Simulation summary

* Al6Cu3Ir (11-20) in P3m1, d_slab = 8.3 Å: OFR2 (remark: doubtful: it includes the strain energy of another functional's geometry) surface energy per unit area 1.40 J/m2
* Mg2SiO4 in Fd-3m, H substituting for O, 1 in 32: HSE06 calculated widest band gap in the vicinity of the Fermi level 4.803 eV, calculated energy gap between occupied and unoccupied states 2.030 eV, net spin magnetic moment per cell 1 μB, maximum spin magnetic moment on a single atom 0.046 μB [experiment: undoped Mg2SiO4 (forsterite, Pnma): band gap = 8.7 eV (300 K, normal-incidence specular reflectance)]
* Y5NiAu4 in P4/mmm, (110) surface, 7.5 Å film: HISS average DOS within approximately ±0.2 eV of the Fermi level 0.656 states/eV per atom
* BiTl2ScSe4 in P2/m, neutral Se on the Sc site, calculated in a cell of 32 atoms: HSE06 calculated energy gap between occupied and unoccupied states 0.000 eV